{"formula": "K3In2Br5", "sg": "I4/mmm", "case": "-3.6% biaxial strain in the (100) plane", "xc": "vdW-DF-cx", "calculated band gap E_g [eV]": 1.51}